We ran PBEsol, harmonic on orthorhombic Pt1 Rh2 in Pnma, #62 (element: Pt) and found that its 1D u_rms (Pt, 298 K, PBEsol) is 0.054 Å.